{"compound": "Ba15SrBi8Al8O48", "space_group": "F-43m", "method": "r2SCAN", "formation enthalpy [eV per atom]": -2.45}
{"compound": "LiAl(N₃)N", "space_group": "#31", "method": "r2SCAN+rVV10", "formation enthalpy [eV per atom]": -0.61}
{"compound": "Zn₂SiS₂", "space_group": "#8", "method": "r2SCAN", "formation enthalpy [eV per atom]": -0.74}
{"compound": "ScHf₂TiN₄", "space_group": "#65", "method": "PBEsol", "formation enthalpy [eV per atom]": -1.97}
{"compound": "ReOsB₄", "space_group": "#187", "method": "r2SCAN", "formation enthalpy [eV per atom]": -0.37}
{"compound": "CaV₂O₆", "space_group": "#67", "method": "r2SCAN+U", "formation enthalpy [eV per atom]": -2.67, "measured": "CaV2O6 (C2/m): formation enthalpy = -2329.3 kJ/mol, or -2.6824 eV/atom (single crystal, 298 K)"}
{"compound": "Cs₃SrBiZrTe₃", "space_group": "#14", "method": "r2SCAN", "formation enthalpy [eV per atom]": -1.16}
{"compound": "Ti2Ge3Si", "space_group": "Pmma", "method": "r2SCAN", "formation enthalpy [eV per atom]": -0.43}
{"compound": "Ni₅Ge₃", "space_group": "#15", "method": "r2SCAN", "formation enthalpy [eV per atom]": -0.27}
{"compound": "Cu₃TaTe₄", "space_group": "#120", "method": "r2SCAN", "formation enthalpy [eV per atom]": -0.25}
{"compound": "KHf₂Ni₂Bi₂Sb", "space_group": "#156", "method": "r2SCAN", "formation enthalpy [eV per atom]": -0.52}
{"compound": "NaPO₂F₂", "space_group": "#15", "method": "r2SCAN+rVV10", "formation enthalpy [eV per atom]": -2.66}
{"compound": "GaAl₃P₂S₃", "space_group": "#4", "method": "r2SCANh", "formation enthalpy [eV per atom]": -0.97}
{"compound": "spinel Na₂WO₄", "method": "r2SCAN+rVV10", "formation enthalpy [eV per atom]": -2.36, "measured": "formation enthalpy = -1547 kJ/mol (cubic, 298 K)"}
{"compound": "Fe₂Ge", "space_group": "#189", "method": "r2SCAN", "formation enthalpy [eV per atom]": 0.04}
{"compound": "ThAu₂", "space_group": "#191", "method": "r2SCAN", "formation enthalpy [eV per atom]": -0.78}